[r2SCAN+rVV10 shifted to the HSE06 gap] C10H13Cl3N4Ni (Cc): onset of direct absorption at 1 per μm = 3.44 eV, computed onset above band gap = 0.34 eV, onset of direct absorption at 10 per μm = 4.67 eV, direct absorption at 589 nm = 0.00 per μm, efficiency of an ideal solar cell 0.5 μm thick by direct absorption = 1.4 %
[r2SCAN shifted to the HSE06 gap] RbLi6(BO3)2F (Pnma): onset of direct absorption at 1 per μm = 7.18 eV, computed onset above band gap = 0.96 eV, onset of direct absorption at 10 per μm = 8.56 eV, direct absorption at 589 nm = 0.00 per μm, efficiency of an ideal solar cell 0.5 μm thick by direct absorption = 0.0 %
[r2SCAN shifted to the HSE06 gap] BaPd(PO4)2 (R-3): onset of direct absorption at 1 per μm = 3.33 eV, computed onset above band gap = 0.05 eV, onset of direct absorption at 10 per μm = 3.37 eV, direct absorption at 589 nm = 0.00 per μm, efficiency of an ideal solar cell 0.5 μm thick by direct absorption = 2.1 %
[r2SCAN shifted to the HSE06 gap] Nd2TeO6 (P2_12_12_1) (remark: 4f levels left out): onset of direct absorption at 1 per μm = 5.42 eV, computed onset above band gap = 0.38 eV, onset of direct absorption at 10 per μm = 6.03 eV, direct absorption at 589 nm = 0.00 per μm, efficiency of an ideal solar cell 0.5 μm thick by direct absorption = 0.0 %
[r2SCAN+rVV10 shifted to the HSE06 gap] CmI2Br (C2/m): onset of direct absorption at 1 per μm = 4.02 eV, computed onset above band gap = 0.25 eV, onset of direct absorption at 10 per μm = 4.26 eV, direct absorption at 589 nm = 0.00 per μm, efficiency of an ideal solar cell 0.5 μm thick by direct absorption = 0.0 %
[r2SCAN+U shifted to the HSE06 gap] Ca2CoSi2O7 (P-42_1m): onset of direct absorption at 1 per μm = 5.09 eV, computed onset above band gap = 0.62 eV, onset of direct absorption at 10 per μm = 6.18 eV, direct absorption at 589 nm = 0.00 per μm, efficiency of an ideal solar cell 0.5 μm thick by direct absorption = 0.0 %
[r2SCAN+U+rVV10 shifted to the HSE06 gap] K3Mn2Br3Cl4 (Immm): onset of direct absorption at 1 per μm = 5.13 eV, computed onset above band gap = 0.20 eV, onset of direct absorption at 10 per μm = 5.31 eV, direct absorption at 589 nm = 0.00 per μm, efficiency of an ideal solar cell 0.5 μm thick by direct absorption = 0.0 %
[r2SCAN+rVV10 shifted to the HSE06 gap] C10H20CaN2O8S2 (P-1): onset of direct absorption at 1 per μm = 6.74 eV, computed onset above band gap = 0.01 eV, onset of direct absorption at 10 per μm = 6.75 eV, direct absorption at 589 nm = 0.00 per μm, efficiency of an ideal solar cell 0.5 μm thick by direct absorption = 0.0 %
[r2SCAN shifted to the HSE06 gap] Cs2(AsF6)Cl (R-3m): onset of direct absorption at 1 per μm = 5.14 eV, computed onset above band gap = 0.17 eV, onset of direct absorption at 10 per μm = 7.40 eV, direct absorption at 589 nm = 0.00 per μm, efficiency of an ideal solar cell 0.5 μm thick by direct absorption = 0.0 %
[r2SCAN+rVV10 shifted to the HSE06 gap] Ba2BiAlS5 (Pnma): onset of direct absorption at 1 per μm = 3.63 eV, computed onset above band gap = 0.31 eV, onset of direct absorption at 10 per μm = 3.78 eV, direct absorption at 589 nm = 0.00 per μm, efficiency of an ideal solar cell 0.5 μm thick by direct absorption = 0.8 %
[r2SCAN shifted to the HSE06 gap] Mg2Sn3O8 (P6_3mc): onset of direct absorption at 1 per μm = 4.15 eV, computed onset above band gap = 0.19 eV, onset of direct absorption at 10 per μm = 5.36 eV, direct absorption at 589 nm = 0.00 per μm, efficiency of an ideal solar cell 0.5 μm thick by direct absorption = 0.0 %
[r2SCAN shifted to the HSE06 gap] Sr2CeHfO6 (P2_1/c): onset of direct absorption at 1 per μm = 4.60 eV, computed onset above band gap = 0.28 eV, onset of direct absorption at 10 per μm = 4.67 eV, direct absorption at 589 nm = 0.00 per μm, efficiency of an ideal solar cell 0.5 μm thick by direct absorption = 0.0 %
[r2SCAN shifted to the HSE06 gap] Sr3Ga10GeO20 (C2/m): onset of direct absorption at 1 per μm = 4.73 eV, computed onset above band gap = 0.18 eV, onset of direct absorption at 10 per μm = 5.59 eV, direct absorption at 589 nm = 0.00 per μm, efficiency of an ideal solar cell 0.5 μm thick by direct absorption = 0.0 %
[r2SCAN+U shifted to the HSE06 gap] MnF2 (P4_2/nmc): onset of direct absorption at 1 per μm = 6.26 eV, computed onset above band gap = 1.03 eV, onset of direct absorption at 10 per μm = 7.26 eV, direct absorption at 589 nm = 0.00 per μm, efficiency of an ideal solar cell 0.5 μm thick by direct absorption = 0.0 %
[r2SCAN shifted to the HSE06 gap] FrAcF4 (P4/mmm): onset of direct absorption at 1 per μm = 7.64 eV, computed onset above band gap = 0.27 eV, onset of direct absorption at 10 per μm = 9.46 eV, direct absorption at 589 nm = 0.00 per μm, efficiency of an ideal solar cell 0.5 μm thick by direct absorption = 0.0 %
[r2SCAN+rVV10 shifted to the HSE06 gap] AcBrCl2 (Pm): onset of direct absorption at 1 per μm = 6.22 eV, computed onset above band gap = 0.42 eV, onset of direct absorption at 10 per μm = 6.69 eV, direct absorption at 589 nm = 0.00 per μm, efficiency of an ideal solar cell 0.5 μm thick by direct absorption = 0.0 %
[r2SCAN shifted to the HSE06 gap] Ca2ZrO4 (Pbam): onset of direct absorption at 1 per μm = 5.86 eV, computed onset above band gap = 0.39 eV, onset of direct absorption at 10 per μm = 6.36 eV, direct absorption at 589 nm = 0.00 per μm, efficiency of an ideal solar cell 0.5 μm thick by direct absorption = 0.0 %
[r2SCAN shifted to the HSE06 gap] Li2SiOS2 (Cmc2_1): onset of direct absorption at 1 per μm = 5.37 eV, computed onset above band gap = 0.58 eV, onset of direct absorption at 10 per μm = 5.83 eV, direct absorption at 589 nm = 0.00 per μm, efficiency of an ideal solar cell 0.5 μm thick by direct absorption = 0.0 %
[r2SCAN shifted to the HSE06 gap] TlCeO(PO4) (C2/c): onset of direct absorption at 1 per μm = 3.16 eV, computed onset above band gap = 0.16 eV, onset of direct absorption at 10 per μm = 3.36 eV, direct absorption at 589 nm = 0.00 per μm, efficiency of an ideal solar cell 0.5 μm thick by direct absorption = 3.0 %
[r2SCAN shifted to the HSE06 gap with spin–orbit coupling] Cs3Ca2I2Br5 (I4/mmm): onset of direct absorption at 1 per μm = 5.26 eV, computed onset above band gap = 0.19 eV, onset of direct absorption at 10 per μm = 5.68 eV, direct absorption at 589 nm = 0.00 per μm, efficiency of an ideal solar cell 0.5 μm thick by direct absorption = 0.0 %
[r2SCAN+rVV10 shifted to the HSE06 gap] C16H28N2O16S2 (P-1): onset of direct absorption at 1 per μm = 4.13 eV, computed onset above band gap = 0.10 eV, onset of direct absorption at 10 per μm = 4.25 eV, direct absorption at 589 nm = 0.00 per μm, efficiency of an ideal solar cell 0.5 μm thick by direct absorption = 0.0 %
[r2SCAN+rVV10 shifted to the HSE06 gap] C14H13BN6ORuS (P-1): onset of direct absorption at 1 per μm = 3.66 eV, computed onset above band gap = 0.03 eV, onset of direct absorption at 10 per μm = 3.66 eV, direct absorption at 589 nm = 0.00 per μm, efficiency of an ideal solar cell 0.5 μm thick by direct absorption = 0.5 %
[r2SCAN shifted to the HSE06 gap] SrLaCuGaO5 (Cc): onset of direct absorption at 1 per μm = 3.74 eV, computed onset above band gap = 0.71 eV, onset of direct absorption at 10 per μm = 3.84 eV, direct absorption at 589 nm = 0.00 per μm, efficiency of an ideal solar cell 0.5 μm thick by direct absorption = 0.3 %
[r2SCAN+rVV10 shifted to the HSE06 gap] Cu2CdTe3O8Cl2 (P2/c): onset of direct absorption at 1 per μm = 3.90 eV, computed onset above band gap = 0.02 eV, onset of direct absorption at 10 per μm = 4.02 eV, direct absorption at 589 nm = 0.00 per μm, efficiency of an ideal solar cell 0.5 μm thick by direct absorption = 0.1 %
[r2SCAN+rVV10 shifted to the HSE06 gap] C8H7NO2 (P2_1): onset of direct absorption at 1 per μm = 3.57 eV, computed onset above band gap = 0.06 eV, onset of direct absorption at 10 per μm = 3.57 eV, direct absorption at 589 nm = 0.00 per μm, efficiency of an ideal solar cell 0.5 μm thick by direct absorption = 1.0 %
[r2SCAN+rVV10 shifted to the HSE06 gap] Pb2CdO2ICl (Cm): onset of direct absorption at 1 per μm = 3.20 eV, computed onset above band gap = 0.25 eV, onset of direct absorption at 10 per μm = 4.00 eV, direct absorption at 589 nm = 0.00 per μm, efficiency of an ideal solar cell 0.5 μm thick by direct absorption = 2.3 %
[r2SCAN shifted to the HSE06 gap] CuMgSi4O10 (P4/ncc): onset of direct absorption at 1 per μm = 5.05 eV, computed onset above band gap = 0.57 eV, onset of direct absorption at 10 per μm = 5.99 eV, direct absorption at 589 nm = 0.00 per μm, efficiency of an ideal solar cell 0.5 μm thick by direct absorption = 0.0 %
[r2SCAN+U+rVV10 shifted to the HSE06 gap] Cs2VBr4 (I4/mmm): onset of direct absorption at 1 per μm = 5.26 eV, computed onset above band gap = 1.47 eV, onset of direct absorption at 10 per μm = 5.42 eV, direct absorption at 589 nm = 0.00 per μm, efficiency of an ideal solar cell 0.5 μm thick by direct absorption = 0.0 %
[r2SCAN+rVV10 shifted to the HSE06 gap] C3H10I3NO3Pb (C2): onset of direct absorption at 1 per μm = 2.88 eV, computed onset above band gap = 0.06 eV, onset of direct absorption at 10 per μm = 2.98 eV, direct absorption at 589 nm = 0.00 per μm, efficiency of an ideal solar cell 0.5 μm thick by direct absorption = 5.9 %
[r2SCAN+rVV10 shifted to the HSE06 gap] K2AgRhCl6 (P-3m1): onset of direct absorption at 1 per μm = 3.12 eV, computed onset above band gap = 0.29 eV, onset of direct absorption at 10 per μm = 4.42 eV, direct absorption at 589 nm = 0.00 per μm, efficiency of an ideal solar cell 0.5 μm thick by direct absorption = 3.3 %
[r2SCAN+U shifted to the HSE06 gap] TiPO4 (Pnma): onset of direct absorption at 1 per μm = 3.17 eV, computed onset above band gap = 0.11 eV, onset of direct absorption at 10 per μm = 3.38 eV, direct absorption at 589 nm = 0.00 per μm, efficiency of an ideal solar cell 0.5 μm thick by direct absorption = 2.6 %
[r2SCAN shifted to the HSE06 gap] Sr2Cu(AsO4)2 (C2/m): onset of direct absorption at 1 per μm = 4.29 eV, computed onset above band gap = 0.07 eV, onset of direct absorption at 10 per μm = 4.29 eV, direct absorption at 589 nm = 0.00 per μm, efficiency of an ideal solar cell 0.5 μm thick by direct absorption = 0.0 %